- Si2STeSe2 (Cm): HSE12s (remark: doubtful: it includes the strain energy of another functional's geometry) energy of mixing from Si2SSe3 and Si2STe3 in the Cm structure 7.395 meV/atom